{"compound": "WTiSi3C5", "space_group": "P3m1, #156", "system": "point defect B_C (next to 1 Si and 3 Ti), substituted fraction x = 1/20", "method": "DFT-r2SCAN", "remark": "doubtful: the cells may differ in a second way, such as a distortion that only some of them made, so their differences needn't come from the stated change", "DOS within ~0.4 eV of EF [states/eV per atom]": 0.204}
{"compound": "Ba6NiCu", "space_group": "P-31c, #163", "method": "DFT-PBEsol", "DOS within ~0.4 eV of EF [states/eV per atom]": 0.954, "G_Hill [GPa]": 8.10, "E_Hill [GPa]": 20.11, "elastic modulus C11 [GPa]": 23.76, "elastic modulus C12 [GPa]": 7.66, "elastic modulus C13 [GPa]": 6.59}
{"compound": "Ti8C3N5", "space_group": "P-1", "system": "neutral N vacancy (site 1 of 3), 32-atom cell", "method": "DFT-HSE06", "DOS within ~0.4 eV of EF [states/eV per atom]": 0.265}
{"compound": "β-W-type Nb3In", "method": "mBEEF", "DOS within ~0.4 eV of EF [states/eV per atom]": 1.260}
{"compound": "Mo5Cr3N8", "space_group": "Pmm2", "method": "DFT-HSE06", "DOS within ~0.4 eV of EF [states/eV per atom]": 0.358}
{"compound": "V3Co7", "space_group": "C2/m, #12", "system": "point defect Mn_V (next to 12 Co), substituted fraction x = 1/9", "method": "DFT-r2SCAN", "remark": "doubtful", "DOS within ~0.4 eV of EF [states/eV per atom]": 0.891, "spin polarisation near the Fermi level [%]": -32.95, "total spin moment ms of the cell [μ_B]": 15.38, "largest local magnetic moment (spin contribution) [μ_B]": 3.298}
{"compound": "Au2Cu3InSn6", "space_group": "Cm, #8", "system": "point defect V_Cu[0] (next to 1 Au, 1 Cu and 6 Sn), 36-site supercell", "method": "DFT-HSE06", "DOS within ~0.4 eV of EF [states/eV per atom]": 0.307}
{"compound": "HfW2TiO8", "space_group": "Imm2, #44", "system": "point defect N_O (site 1 of 4), x_N = 3.12%", "method": "vdW-DF3-opt2", "remark": "doubtful: the average over energy may be far from the value at the Fermi level itself, and can even change the other way", "DOS within ~0.4 eV of EF [states/eV per atom]": 0.409}
{"compound": "BaMg2PtAu", "space_group": "I4mm, #107", "system": "point defect Pt_Au[0], 25-site supercell", "method": "DFT-r2SCAN", "DOS within ~0.4 eV of EF [states/eV per atom]": 0.387}
{"compound": "CaZrIr4Si4", "space_group": "P4/mmm, #123", "system": "point defect Pd_Ir, substituted fraction x = 1/12", "method": "BEEF-vdW", "DOS within ~0.4 eV of EF [states/eV per atom]": 0.335}
{"compound": "alpha-MoB2", "space_group": "P6/mmm, #191", "method": "WC", "DOS within ~0.4 eV of EF [states/eV per atom]": 0.489}
{"compound": "Hf2TiC3", "space_group": "P-3m1, #164", "system": "point defect V_Hf[0] (site 2 of 2), 48-site supercell", "method": "DFT-r2SCAN", "DOS within ~0.4 eV of EF [states/eV per atom]": 0.241}
{"compound": "tetragonal Pt2Si", "method": "DFT-HSE06", "DOS within ~0.4 eV of EF [states/eV per atom]": 0.205, "G_Hill [GPa]": 82.76, "E_Hill [GPa]": 221.8, "elastic modulus C11 [GPa]": 333.9, "elastic modulus C12 [GPa]": 224.6, "elastic modulus C13 [GPa]": 171.3}
{"compound": "LuCo2Ge2", "space_group": "I4/mmm, #139", "method": "r2SCAN+SOC", "DOS within ~0.4 eV of EF [states/eV per atom]": 0.548}
{"compound": "SrZn2Al6", "space_group": "P4/mmm", "system": "Ca substituting for Sr, 1 in 4", "method": "DFT-HSE06", "remark": "doubtful", "DOS within ~0.4 eV of EF [states/eV per atom]": 0.339}
{"compound": "Y5ScSb6", "space_group": "C2/m", "method": "HSE12s", "DOS within ~0.4 eV of EF [states/eV per atom]": 0.097}